First-principles data

| compound | symmetry | functional | E_g^dir (evGW₀) [eV] |
|---|---|---|---|
| Li5YS4 | C2/m, No. 12 | evGW0 from r²SCAN | 4.67 |